First-principles data

Formula & Case & Method & Remark & +3/+2 CTL referenced to the VBM of amorphous HfO$_2$ [eV] & +2/+1 CTL referenced to the VBM of amorphous HfO$_2$ [eV] \\
\hline
O vacancy next to 2 substitutional N on 2 neighboring O sites, near the interface of amorphous HfO$_2$ on amorphous SiO$_2$ & 1.2 Å into the amorphous HfO2 from interface 1 & r2SCAN & one site in one model; a metastable level in HSE06; involves a charge at which two N have bonded as N2 or its anion; the defect moves or rebonds away from this site; includes a wider rearrangement of the stack; the same calculation in HSE06 missed its lab check & 1.76 & 2.13 \\